Simulation summary

At the transition-state theory on r2SCAN+rVV10 level, the reaction Hf(NO3)4 → HfN4O12* (with its ring open) at a full inhibitor layer of aniline (bound by aniline → C6H6N* + ½ H2; 2.7 per nm²), less one molecule per cell, on bare W(110) (1.48 nm² cell, gas at 10 Pa) (remark: not checked against measurements; an upper limit; other bonds change too; with estimated vibrations) shows a log10 of the site-normalized net reaction rate in s⁻¹ at 150 °C, with competing channels neglected of 4.1, a log10 of the site-normalized net reaction rate in s⁻¹ at 250 °C, with competing channels neglected of 4.0 and a log10 of the site-normalized net reaction rate in s⁻¹ at 350 °C, with competing channels neglected of 4.0. At the transition-state theory on optB88-vdW//r2SCAN+rVV10 level, the reaction O-H* + Zr(NMe2)4 → O-Zr(NMe2)3* + HNMe2 (Zr(NMe2)4 = tetrakis(dimethylamido)zirconium) at a full inhibitor layer of acetylacetone (enol) (bound by Hacac + OH* → C5H7O2* + H2O; 3.0 per nm²) on hydroxylated monoclinic ZrO2(-111), with 4.5 bridging OH per nm² (1.33 nm² cell, gas at 10 Pa) (remark: not checked against measurements; the inhibitors move aside, over an unknown barrier; with estimated vibrations) shows a log10 of the site-normalized net reaction rate in s⁻¹ at 150 °C, with competing channels neglected of -31.7, a log10 of the site-normalized net reaction rate in s⁻¹ at 250 °C, with competing channels neglected of -27.1 and a log10 of the site-normalized net reaction rate in s⁻¹ at 350 °C, with competing channels neglected of -23.9. At the transition-state theory on r2SCAN+rVV10 level, the reaction [C4H9S]* + MoF6 → F* + [C4H9S]MoF5* at a full inhibitor layer of butanethiol (bound by BuSH → C4H9S* + ½ H2; 5.9 per nm²) on clean Mo(110) (1.54 nm² cell, gas at 10 Pa) (remark: not checked against measurements; each molecule is taken to wait as the bound ion; from a constrained structure, not a true saddle; the adsorbed precursor is ionized, so this holds only at about one per cell; the product can fall back, so it assumes a further step that takes 1 s; the top may be a constrained point on the way into the layer; with estimated vibrations) shows a log10 of the site-normalized net reaction rate in s⁻¹ at 250 °C, with competing channels neglected of -4.2, a log10 of the site-normalized net reaction rate in s⁻¹ at 400 °C, with competing channels neglected of -1.5 and a log10 of the site-normalized net reaction rate in s⁻¹ at 550 °C, with competing channels neglected of -3.0. At the transition-state theory on ωB97M-V//r2SCAN+rVV10 level, the reaction C2F3O2* + H2O → CF3COOH + OH* at a full inhibitor layer of CF3COOH (bound by CF3COOH + OH* → C2O2F3* + H2O; 4.2 per nm²) on amorphous HfO2 surface with an OH density of 6.7 nm⁻² (1.19 nm² cell, gas at 10 Pa) (remark: r2SCAN+rVV10 missed its lab check on layers' densities and losses; a higher saddle may lie on the way; an upper limit; one patch of a glass that a learned potential made; the loss may only thin the layer) shows a log10 of the site-normalized net reaction rate in s⁻¹ at 150 °C, with competing channels neglected of -9.5, a log10 of the site-normalized net reaction rate in s⁻¹ at 250 °C, with competing channels neglected of -4.7, a log10 of the site-normalized net reaction rate in s⁻¹ at 350 °C, with competing channels neglected of -3.2 and a log10 of the site-normalized net reaction rate in s⁻¹ at 450 °C, with competing channels neglected of -2.6. According to transition-state theory on HSE06-D3(BJ)//r2SCAN+rVV10, the reaction O-H* + RuO4 → O-RuO3(OH)* on rutile SnO2(110), hydroxylated (terminal OH: 4.7 nm⁻², bridging OH: 4.7 nm⁻²) (1.29 nm² cell, gas at 10 Pa) (remark: r2SCAN+rVV10 missed its lab check on sticking probabilities; includes a surface proton's move; sensitive to the slab's thickness; the product can fall back, so it assumes a further step that takes 1 s; the product is barely a minimum) has a log10 of the site-normalized net reaction rate in s⁻¹ at 150 °C, with competing channels neglected of -22.2, a log10 of the site-normalized net reaction rate in s⁻¹ at 250 °C, with competing channels neglected of -20.5, a log10 of the site-normalized net reaction rate in s⁻¹ at 350 °C, with competing channels neglected of -19.3 and a log10 of the site-normalized net reaction rate in s⁻¹ at 450 °C, with competing channels neglected of -18.4. According to transition-state theory on HSE06-D3(BJ)//r2SCAN+rVV10, the reaction O-H* + Ir(MeCp)(chd) → O-Ir(MeCp)(chd·H)* (Ir(MeCp)(chd) = (1,3-cyclohexadiene)(methylcyclopentadienyl)iridium) on methylated amorphous SiO2 (a model of SiOCH), with 2.8 Si-CH3 and 1.4 OH per nm² (1.45 nm² cell, gas at 10 Pa) (remark: r2SCAN+rVV10 missed its lab check on sticking probabilities; one patch of a glass that a learned potential made; the product can fall back, so it assumes a further step that takes 1 s; the slab may have a lower form) has a log10 of the site-normalized net reaction rate in s⁻¹ at 150 °C, with competing channels neglected of -10.8, a log10 of the site-normalized net reaction rate in s⁻¹ at 250 °C, with competing channels neglected of -11.4, a log10 of the site-normalized net reaction rate in s⁻¹ at 350 °C, with competing channels neglected of -12.1 and a log10 of the site-normalized net reaction rate in s⁻¹ at 450 °C, with competing channels neglected of -12.6. According to transition-state theory on r2SCAN+rVV10, the reaction Ru(tmm)(CO)3 → Ru(tmm)(CO)2* + CO* (Ru(tmm)(CO)3 = tricarbonyl(trimethylenemethane)ruthenium) at a full inhibitor layer of 1,3-diisopropylimidazol-2-ylidene (bound by IiPr → C9H15N2* + ½ H2; 1.9 per nm²) on clean Ru(0001) (1.57 nm² cell, gas at 10 Pa) (remark: not checked against measurements; a higher saddle may lie on the way; a spectator ligand has slipped on or left its metal; from a constrained structure, not a true saddle; the inhibitors move aside, over an unknown barrier; the product can fall back, so it assumes a further step that takes 1 s; with estimated vibrations) has a log10 of the site-normalized net reaction rate in s⁻¹ at 150 °C, with competing channels neglected of -13.9, a log10 of the site-normalized net reaction rate in s⁻¹ at 250 °C, with competing channels neglected of -12.3 and a log10 of the site-normalized net reaction rate in s⁻¹ at 350 °C, with competing channels neglected of -12.5. At the transition-state theory on rev-vdW-DF2//r2SCAN+rVV10 level, the reaction HfCl4 → HfCl3* + Cl* at a full inhibitor layer of aniline (bound by aniline → C6H6N* + ½ H2; 3.4 per nm²), less one molecule per cell, on bare WC(0001), ending in W (0.88 nm² cell, gas at 10 Pa) (remark: not checked against measurements; from a constrained structure, not a true saddle; the layer has a lower form; with estimated vibrations) shows a log10 of the site-normalized net reaction rate in s⁻¹ at 150 °C, with competing channels neglected of 4.2, a log10 of the site-normalized net reaction rate in s⁻¹ at 250 °C, with competing channels neglected of 4.1 and a log10 of the site-normalized net reaction rate in s⁻¹ at 350 °C, with competing channels neglected of 3.9. According to transition-state theory on HSE06-D3(BJ)//r2SCAN+rVV10, the reaction Mo(NtBu)2(NMe2)* + H2 → MoH(NtBu)2* + HNMe2 on β-Si3N4(0001) with 6.0 OH and 6.0 NH per nm², carrying the product of O-H* + Mo(NtBu)2(NMe2)2 → O-Mo(NtBu)2(NMe2)* + HNMe2 (1.50 nm² cell, gas at 10 Pa) (remark: not checked against measurements; the adsorbed and transition states count from slightly different forms of the surface; the precursor's own reaction is doubtful; the reference surface relaxed to a lower form; the slab has a lower form) has a log10 of the site-normalized net reaction rate in s⁻¹ at 150 °C, with competing channels neglected of -14.2, a log10 of the site-normalized net reaction rate in s⁻¹ at 250 °C, with competing channels neglected of -11.0, a log10 of the site-normalized net reaction rate in s⁻¹ at 350 °C, with competing channels neglected of -8.8 and a log10 of the site-normalized net reaction rate in s⁻¹ at 450 °C, with competing channels neglected of -7.2. At the transition-state theory on HSE06-D3(BJ)//r2SCAN+rVV10 level, the reaction O-H* + MoCl5 → O-MoCl4* + HCl on Si0.5Ge0.5(100) with Si–Ge dimers each carrying OH on the Si and H on the Ge, the OH alternating sides along the row (1.22 nm² cell, gas at 10 Pa) (remark: r2SCAN+rVV10 missed its lab check on sticking probabilities; its electronic state is in doubt; one random arrangement of the alloy) shows a log10 of the site-normalized net reaction rate in s⁻¹ at 150 °C, with competing channels neglected of 4.2, a log10 of the site-normalized net reaction rate in s⁻¹ at 250 °C, with competing channels neglected of 4.1, a log10 of the site-normalized net reaction rate in s⁻¹ at 350 °C, with competing channels neglected of 4.1 and a log10 of the site-normalized net reaction rate in s⁻¹ at 450 °C, with competing channels neglected of 4.1. According to transition-state theory on rev-vdW-DF2//r2SCAN+rVV10, the reaction Si-H* + MoCl5 → Si-Cl* + MoHCl4 on Si(110), with one H on each top Si atom (1.25 nm² cell, gas at 10 Pa) (remark: this method missed its lab check on sticking probabilities) has a log10 of the site-normalized net reaction rate in s⁻¹ at 150 °C, with competing channels neglected of -6.0, a log10 of the site-normalized net reaction rate in s⁻¹ at 250 °C, with competing channels neglected of -5.0, a log10 of the site-normalized net reaction rate in s⁻¹ at 350 °C, with competing channels neglected of -4.2 and a log10 of the site-normalized net reaction rate in s⁻¹ at 450 °C, with competing channels neglected of -3.7. At the transition-state theory on rev-vdW-DF2//r2SCAN+rVV10 level, the reaction Ru(PhEt)(Et-chd) → Ru(PhEt)* + Et-chd (Ru(PhEt)(Et-chd) = (1-ethyl-1,4-cyclohexadiene)(ethylbenzene)ruthenium) on a-Si2N2O with NH2, OH and NH surface densities of 1.7, 3.4 and 3.4 nm⁻² (1.18 nm² cell, gas at 10 Pa) (remark: this method missed its lab check on sticking probabilities; a lower path may exist; an upper limit; from a constrained structure, not a true saddle; its edge-sharing tetrahedra may be unusually reactive; one patch of a glass that a learned potential made; the slab has a lower form; with estimated vibrations) shows a log10 of the site-normalized net reaction rate in s⁻¹ at 150 °C, with competing channels neglected of -24.6, a log10 of the site-normalized net reaction rate in s⁻¹ at 250 °C, with competing channels neglected of -20.3, a log10 of the site-normalized net reaction rate in s⁻¹ at 350 °C, with competing channels neglected of -17.4 and a log10 of the site-normalized net reaction rate in s⁻¹ at 450 °C, with competing channels neglected of -15.3. At the transition-state theory on optB88-vdW//r2SCAN+rVV10 level, the reaction Ru(EtCp)* + H2 → RuH* + EtCpH on O-Ru(EtCp)*-modified a-Ta2O5 (4.7 OH per square nanometre), the chemisorbed product of O-H* + Ru(EtCp)(dmpd) → O-Ru(EtCp)* + Hdmpd (1.27 nm² cell, gas at 10 Pa) (remark: not checked against measurements; a bond of the adsorbed molecule is much longer than in the gas; a structure isn't fully relaxed; from a constrained structure, not a true saddle; one patch of a glass that a learned potential made; the precursor's own reaction is doubtful; the slab has a lower form; with estimated vibrations) shows a log10 of the site-normalized net reaction rate in s⁻¹ at 150 °C, with competing channels neglected of -39.8, a log10 of the site-normalized net reaction rate in s⁻¹ at 250 °C, with competing channels neglected of -30.7, a log10 of the site-normalized net reaction rate in s⁻¹ at 350 °C, with competing channels neglected of -24.6 and a log10 of the site-normalized net reaction rate in s⁻¹ at 450 °C, with competing channels neglected of -20.2. According to transition-state theory on rev-vdW-DF2//r2SCAN+rVV10, the reaction O-H* + AlMe2(OiPr) → O-AlMe2* + iPrOH (AlMe2(OiPr) = isopropoxodimethylaluminium) at a full inhibitor layer of aniline (bound by aniline + OH* → C6H6N* + H2O; 4.5 per nm²), less one molecule per cell, on amorphous Al2O3 surface with an OH density of 7.2 nm⁻² (1.11 nm² cell, gas at 10 Pa) (remark: not checked against measurements; from a constrained structure, not a true saddle; one patch of a glass that a learned potential made; the slab has a lower form; the top may be a constrained point on the way into the layer; with estimated vibrations) has a log10 of the site-normalized net reaction rate in s⁻¹ at 150 °C, with competing channels neglected of -11.9, a log10 of the site-normalized net reaction rate in s⁻¹ at 250 °C, with competing channels neglected of -10.8 and a log10 of the site-normalized net reaction rate in s⁻¹ at 350 °C, with competing channels neglected of -10.0. At the transition-state theory on rev-vdW-DF2//r2SCAN+rVV10 level, the reaction MoO2Cl2 → MoO2Cl* + Cl* at a full inhibitor layer of aniline (bound by aniline + OH* → C6H6N* + H2O; 3.6 per nm²), less one molecule per cell, on wurtzite CoO(0001) with 5.7 bridging OH per nm² (a model of cobalt's native oxide) (1.40 nm² cell, gas at 10 Pa) (remark: not checked against measurements; from a constrained structure, not a true saddle; its electronic state is in doubt; other bonds change too; the constraint may raise the top; this method nearly closes the oxide's gap; with estimated vibrations) shows a log10 of the site-normalized net reaction rate in s⁻¹ at 250 °C, with competing channels neglected of 4.2, a log10 of the site-normalized net reaction rate in s⁻¹ at 400 °C, with competing channels neglected of 4.1 and a log10 of the site-normalized net reaction rate in s⁻¹ at 550 °C, with competing channels neglected of 3.1. According to transition-state theory on r2SCAN+rVV10, the reaction TiI4 → TiI3* + I* on clean Cu(111) (0.88 nm² cell, gas at 10 Pa) (remark: this method missed its lab check on sticking probabilities; the product can fall back, so it assumes a further step that takes 1 s) has a log10 of the site-normalized net reaction rate in s⁻¹ at 150 °C, with competing channels neglected of -1.7, a log10 of the site-normalized net reaction rate in s⁻¹ at 250 °C, with competing channels neglected of -1.3, a log10 of the site-normalized net reaction rate in s⁻¹ at 350 °C, with competing channels neglected of -1.1 and a log10 of the site-normalized net reaction rate in s⁻¹ at 450 °C, with competing channels neglected of -0.9. At the transition-state theory on r2SCAN+rVV10 level, the reaction HfCp2Me2 → Hf(C5H5)2Me* + Me* (HfCp2Me2 = bis(cyclopentadienyl)dimethylhafnium) on bare Co(0001) (0.84 nm² cell, gas at 10 Pa) (remark: this method missed its lab check on sticking probabilities; an approximate top, which may be no true saddle; crowded by its periodic images; the product can fall back, so it assumes a further step that takes 1 s; with estimated vibrations) shows a log10 of the site-normalized net reaction rate in s⁻¹ at 150 °C, with competing channels neglected of 4.1, a log10 of the site-normalized net reaction rate in s⁻¹ at 250 °C, with competing channels neglected of 2.8, a log10 of the site-normalized net reaction rate in s⁻¹ at 350 °C, with competing channels neglected of -0.2 and a log10 of the site-normalized net reaction rate in s⁻¹ at 450 °C, with competing channels neglected of -2.4. At the transition-state theory on optB88-vdW//r2SCAN+rVV10 level, the reaction Ru(tmm)(CO)3 → Ru(tmm)(CO)2* + CO (Ru(tmm)(CO)3 = tricarbonyl(trimethylenemethane)ruthenium) at a full inhibitor layer of aniline (bound by aniline + OH* → C6H6N* + H2O; 4.3 per nm²), less one molecule per cell, on amorphous InGaZnO4 with 6.9 OH per nm² (1.16 nm² cell, gas at 10 Pa) (remark: not checked against measurements; a higher saddle may lie on the way; one patch of a glass that a learned potential made; the slab has a lower form; with estimated vibrations) shows a log10 of the site-normalized net reaction rate in s⁻¹ at 150 °C, with competing channels neglected of -26.1, a log10 of the site-normalized net reaction rate in s⁻¹ at 250 °C, with competing channels neglected of -21.2 and a log10 of the site-normalized net reaction rate in s⁻¹ at 350 °C, with competing channels neglected of -17.9. At the transition-state theory on HSE06-D3(BJ)//r2SCAN+rVV10 level, the reaction Ru(dmbd)(CO)3 → Ru(dmbd)(CO)2* + CO (Ru(dmbd)(CO)3 = tricarbonyl(2,3-dimethylbutadiene)ruthenium) on hydroxylated wz-ZnO(0001) slab with a bridging OH surface density of 5.6 nm⁻² (1.08 nm² cell, gas at 10 Pa) (remark: r2SCAN+rVV10 missed its lab check on sticking probabilities; a lower, reacted state exists; the polar slab has an unscreened field) shows a log10 of the site-normalized net reaction rate in s⁻¹ at 150 °C, with competing channels neglected of -10.6, a log10 of the site-normalized net reaction rate in s⁻¹ at 250 °C, with competing channels neglected of -8.9, a log10 of the site-normalized net reaction rate in s⁻¹ at 350 °C, with competing channels neglected of -7.8 and a log10 of the site-normalized net reaction rate in s⁻¹ at 450 °C, with competing channels neglected of -6.9. According to transition-state theory on r2SCAN+rVV10, the reaction Mo(cht)(CO)3 → C10H7MoO3* + H* (by C-H scission, on the surface's metal atoms; Mo(cht)(CO)3 = tricarbonyl(cycloheptatriene)molybdenum) at a full inhibitor layer of trimethoxy(propyl)silane (bound by Si(nPr)(OMe)3 → SiC5H13O2* + CH3O*; 1.7 per nm²) on TiN (100), bare (1.78 nm² cell, gas at 10 Pa) (remark: not checked against measurements; an unconfirmed saddle; assumes that the H is carried off; with estimated vibrations) has a log10 of the site-normalized net reaction rate in s⁻¹ at 150 °C, with competing channels neglected of -13.5, a log10 of the site-normalized net reaction rate in s⁻¹ at 250 °C, with competing channels neglected of -11.5 and a log10 of the site-normalized net reaction rate in s⁻¹ at 350 °C, with competing channels neglected of -10.2. At the transition-state theory on rev-vdW-DF2//r2SCAN+rVV10 level, the reaction O-H* + Ru(EtCp)2 → O-Ru(EtCp)* + EtCpH (Ru(EtCp)2 = bis(ethylcyclopentadienyl)ruthenium) at a full inhibitor layer of bis(dimethylamino)dimethylsilane (bound by SiMe2(NMe2)2 + H* → SiC4H12N* + C2H7N; 2.0 per nm²), less one molecule per cell, on amorphous MoO3 with 4.1 OH per nm² (a model of molybdenum's native oxide) (1.46 nm² cell, gas at 10 Pa) (remark: not checked against measurements; from a constrained structure, not a true saddle; one patch of a glass that a learned potential made; the adsorbed precursor is ionized, so this holds only at about one per cell; with estimated vibrations) shows a log10 of the site-normalized net reaction rate in s⁻¹ at 150 °C, with competing channels neglected of -13.3, a log10 of the site-normalized net reaction rate in s⁻¹ at 250 °C, with competing channels neglected of -11.0 and a log10 of the site-normalized net reaction rate in s⁻¹ at 350 °C, with competing channels neglected of -9.4. At the transition-state theory on r2SCAN+rVV10 level, the reaction MoO2(acac)2 → C10H13MoO6* + H* (by C-H scission, with the H going to the surface's N; MoO2(acac)2 = bis(acetylacetonato)dioxomolybdenum) on uncovered cubic TaN(100) in a distorted form (1.54 nm² cell, gas at 10 Pa) (remark: this method missed its lab check on sticking probabilities; a structure isn't fully relaxed; crowded by its periodic images; other bonds change too; the adsorbed molecule has a nearly broken bond; the ideal slab's distortion is peculiar to this cell; the product can fall back, so it assumes a further step that takes 1 s; with estimated vibrations) shows a log10 of the site-normalized net reaction rate in s⁻¹ at 150 °C, with competing channels neglected of -2.7, a log10 of the site-normalized net reaction rate in s⁻¹ at 250 °C, with competing channels neglected of -2.4, a log10 of the site-normalized net reaction rate in s⁻¹ at 350 °C, with competing channels neglected of -2.1 and a log10 of the site-normalized net reaction rate in s⁻¹ at 450 °C, with competing channels neglected of -1.9.